Computed values

hexagonal Mg4Ir2InGe (P-6m2, no. 187) by r²SCAN => DOS at EF 0.57 per eV per atom